HISS gives the tetragonal Co₅Ga₂Mn (100) surface (I4/mmm) (4.0 Å thick film) (remark: doubtful: it includes the strain energy of another functional's geometry) a surface energy per unit area of 1.12 J/m^2.

r²SCAN predicts that a sheet of CS₂Ta₂ has a cell length a of 3.284 Å and a thickness between the outermost atoms of 5.570 Å.